First-principles data

Compound, System, Method, Remark, Mean ICOHP of the intact back bonds to Ag before the modification (surface Ag bonded to 1 S of the added atoms) [eV], Mean ICOHP of the intact back bonds to Ag after the modification (surface Ag bonded to 1 S of the added atoms) [eV]
"Ag(111) slab, initially bare, with S surface coverage of 1.2 atoms per square nanometre", 0.86 nm² surface cell, r2SCAN+rVV10, from a provisional projection, -0.62, -0.55